Simulation summary

Q: What does r²SCAN give for S at an interstitial site in AlNi in No. 221 (other low-energy S site, coordination shell 4 Ni + 2 Al, distance to nearest ideal Al position 1.51 Å) (remark: not checked against measurements)?
A: The E − E_ref (no ZPE, ref. = most stable site in r2SCAN, with S adjacent to 4 Ni + 2 Al) is 0.00 eV.